First-principles data

When a sheet of HfSbSe4 (C2/m) (4 layers) is calculated with r²SCAN, the density of states within about 0.2 eV of the Fermi energy is 0.317 states/eV per atom.
We ran GGA-PBEsol on Ba2AuN2 (C2/c) and found that its density of states within about 0.2 eV of the Fermi energy is 0.602 states/eV per atom.
We ran HSE on the monoclinic La<sub>5</sub>Ga<sub>2</sub> (001) surface (C2/c) (8.7 Å film) (remark: doubtful: the cells may differ in a second way, such as a distortion that only some of them made, so their differences needn't come from the stated change) and found that its density of states within about 0.2 eV of the Fermi energy is 0.934 states/eV per atom.
When the cubic TiV<sub>2</sub>Mo (110) surface (Fm-3m) (4.3 Å film) is calculated with HSE, the density of states within about 0.2 eV of the Fermi energy is 1.006 states/eV per atom.
When Pd3Se (Cmcm) is calculated with HISS, the density of states within about 0.2 eV of the Fermi energy is 0.201 states/eV per atom.
When tetragonal VRh<sub>2</sub>Ga (I4/mmm) is calculated with r²SCAN, the density of states within about 0.2 eV of the Fermi energy is 0.615 states/eV per atom, the ⟨v<sub>F</sub>⟩ is 3.441 10⁵ m/s, the spin polarization ratio near the Fermi energy is 45.93 % and the highest spin moment of any atom is 0.876 Bohr magnetons.
We ran r²SCAN on the tetragonal Ta<sub>3</sub>Ni<sub>2</sub> (110) surface (I4/mmm) (4.5 Å film) and found that its density of states within about 0.2 eV of the Fermi energy is 1.166 states/eV per atom.
When LaY4Al2 (R-3m) is calculated with TM, the density of states within about 0.2 eV of the Fermi energy is 0.875 states/eV per atom.